Calculated properties

We ran r2SCAN+rVV10 on K3PtI in P-6m2 and found that its volumetric mass density is 4.03 g/cm^3, its energy relative to competing phases is 181 meV atom⁻¹ and its atomization energy per atom is 2.65 eV/atom.

We ran r2SCAN on Ti2NbCdC2 in P63/mmc and found that its magnetic moment per atom is 0.00 μ_B/atom.

When LaMg2AsS5 in P-1 is calculated with r2SCAN+rVV10, the atomic volume is 20.8 Å^3/atom.

When Sr3CoFeO5 in Cm is calculated with r2SCAN+U, the bulk elastic modulus is 109 GPa.

When CoPdAu6 in Fm-3m is calculated with PBEsol, the shear modulus is 26 GPa and the Young modulus is 75 GPa.

When fergusonite LaNbO4 in C2/c is calculated with r2SCAN, the magnetic moment per atom is 0.00 μ_B/atom.

We ran r2SCAN on HoNiPb5 in Pmm2 and found that its E_f is -0.19 eV/atom.

When Bi4O2(SO4)S3 in P-1 is calculated with r2SCAN+rVV10, the computed E_g (direct) is 1.23 eV.

We ran r2SCAN on K3CoSn4 in Pmmn and found that its volumetric mass density is 3.80 g/cm^3, its energy relative to competing phases is 123 meV atom⁻¹ and its atomization energy per atom is 2.70 eV/atom.

We ran r2SCAN+U on CuFe2O4 in C2/m and found that its atomic volume is 11.2 Å^3/atom.

When TiV2In in Fm-3m is calculated with r2SCAN, the atomic volume is 17.0 Å^3/atom.

We ran r2SCAN on AlHfO2(BO3) in P-1 and found that its magnetic moment per atom is 0.00 μ_B/atom.

We ran r2SCAN+rVV10 on Li2TlBi in P63/mmc and found that its E_f is -0.36 eV/atom.

When Mn3F8 in Cmmm is calculated with r2SCAN+U, the bulk elastic modulus is 97 GPa.

We ran r2SCAN on Sc2B3N5 in P21/c and found that its magnetic moment per atom is 0.00 μ_B/atom.

When SrCoMnN2 in C2/m is calculated with r2SCAN, the E_f is -0.43 eV/atom.

We ran r2SCAN on MgPtSn2 in P3m1 and found that its atomic volume is 24.3 Å^3/atom.

When LaAg5In2 in Pm is calculated with r2SCAN, the atomic volume is 21.3 Å^3/atom.

We ran HSE06 on Cs15Bi(PO4)4Se4 in P1 and found that its computed VBM–CBM gap is 2.09 eV.

When CuFeRu2O6 in C2/m is calculated with r2SCAN+U, the E_f is -1.25 eV/atom.

When Co2B2O3Se3 in P1 is calculated with r2SCAN+rVV10, the atomic volume is 14.2 Å^3/atom.

We ran PBEsol on MgV2B6 (10-11) in P63/mmc and found that its WF is 4.37 eV.

We ran r2SCAN on FeTe2 in C2/m and found that its volumetric mass density is 6.74 g/cm^3, its atomization energy per atom is 3.09 eV/atom and its DOS(E_F) is 0.658 per eV per atom. Measurements on FeTe2 (Pnnm) find a cohesive energy of 3.02 eV per atom (atomization enthalpy at 298 K, from formation enthalpy). Measurements on FeTe2 (frohbergite, Pnnm) find a density of 8.094 g/cm³ (X-ray).

We ran r2SCAN on the (121) surface of WTc4 in I4/m and found that its surface energy is 2.50 J/m².

When Mn12As3PTe6 in Cm is calculated with r2SCAN+rVV10, the volumetric mass density is 5.28 g/cm^3, the energy relative to competing phases is 28 meV atom⁻¹ and the atomization energy per atom is 3.65 eV/atom.

We ran r2SCAN on InAlSn in Imm2 and found that its volumetric mass density is 6.05 g/cm^3, its energy relative to competing phases is 218 meV atom⁻¹, its atomization energy per atom is 2.87 eV/atom and its DOS(E_F) is 0.43 per eV per atom.

We ran r2SCAN+U on CuZnO2 in Pnnm and found that its maximum local moment m_max is 0.65 Bohr magnetons, its saturation magnetization is 0.00 T and its magnetic energy difference ΔE = E_other − E_FM (lowest-energy other order) is -10 meV per magnetic atom.

When Ca2RuO5 in C2 is calculated with r2SCAN (remark: the magnetic order is undecided), the magnetic moment per atom is 0.00 μ_B/atom.

We ran r2SCAN+rVV10 on In2Sn2O5 in P21/c and found that its volumetric mass density is 6.21 g/cm^3, its energy relative to competing phases is 49 meV atom⁻¹ and its atomization energy per atom is 4.60 eV/atom.

We ran r2SCAN on RuCu3Si3 in P1 and found that its E_f is -0.13 eV/atom.

When Y2CoTi2N5 in C2/m is calculated with r2SCAN, the maximum local moment m_max is 2.07 Bohr magnetons and the saturation magnetization is 0.21 T.

When Li2FeF4 in I4/m is calculated with r2SCAN+U, the bulk elastic modulus is 8 GPa.